Sr3GeO (Pnma), (100) surface, ending in 2 Sr over Ge
functional: r2SCAN+rVV10
calculated band gap at the surface: 0.07 eV

(110)-oriented Zr4C3N surface (Pm-3m), a half layer of Zr2C2 termination above Zr2CN
functional: r²SCAN
outward shift δz of outer Zr atoms with respect to mid-slab: -0.23 angstrom
outward shift δz of outer C atoms with respect to mid-slab: -0.17 angstrom

CsNbB2O6 (Pmn21), (110) surface, ending in half a plane of O over B, half a plane of O and O, from the bulk band edges
functional: HSE
ionization potential (IP): 6.84 eV

CaGe4O9 (C2), Cr on Ge's site, site 4c at 0.22 0.29 0.32
functional: r2SCAN with HSE06 band edges
trap level Et − Ev (2+/+): 1.96 eV
trap depth Ec − Et (2+/+): 3.21 eV
trap level Et − Ev (+/0): 2.56 eV
trap depth Ec − Et (+/0): 2.61 eV
trap level Et − Ev (0/-): 4.22 eV
trap depth Ec − Et (0/-): 0.95 eV

(001)-oriented AgHfF5 surface (Immm), F termination above AgHfF3, from the bulk band edges
functional: r²SCAN
conduction band minimum below the vacuum level: 4.00 eV

(110)-oriented antiperovskite La3InC surface, a half layer of La termination above LaInC
functional: r²SCAN
isotropic part of the surface stress tensor (positive for tension): 1.1 N/m

beta-brass (CuZn) (Pm-3m), (110) surface, ending in CuZn over CuZn
functional: r²SCAN
γ_surf: 1.35 J m-2

zircon-type ScPO4
functional: r2SCAN with HSE06 band edges
remark: only lower bounds
p-type limit of EF − EV: 0.87 eV
n-type doping limit below the CBM: 1.10 eV

CaAl2Si2-type BaCd2As2 (P-3m1), Ba vacancy, in the growth that favours it most
functional: r2SCAN+rVV10 with HSE06 band edges
defect formation energy E^f for a mid-gap Fermi level: 0.67 eV

(101)-oriented Mn5Sn7 surface (I4mm), Mn termination above Sn
functional: r²SCAN
work function φ: 4.26 eV

CsRb2CdH5 (I4/mcm), H self-interstitial, equilibrated with the crystal's decomposition phases
functional: r2SCAN with HSE06 band edges
defect formation energy E^f for a mid-gap Fermi level: 0.71 eV

(132)-oriented Cd3TeS2 surface (Fdd2), Cd3TeS2 termination above Cd3TeS2, from the bulk band edges
functional: HSE
conduction band minimum below the vacuum level: 4.44 eV

BaCaMgAsP (Cmc21), O on P's site
functional: r2SCAN+rVV10 with HSE06 band edges
trap level Et − Ev (+/0): 1.18 eV
trap depth Ec − Et (+/0): 0.14 eV

MgO, B at the Mg position
functional: PBE0
remark: some electrons of B_Mg(-2) may be the host's own
trap level Et − Ev (-/2-): 6.91 eV

(111)-oriented Heusler Co2ZnGe surface, Co termination above Ge
functional: r²SCAN
work function φ: 3.87 eV

(110)-oriented U2Pt2In surface (P4/mbm), U termination above 2 In
functional: r²SCAN
work function φ: 3.15 eV